DFT results

K3MoCl6 (P2_1/c), (11-3)-oriented surface
functional: r2SCAN+U+rVV10
surface energy γ: 0.3 J m-2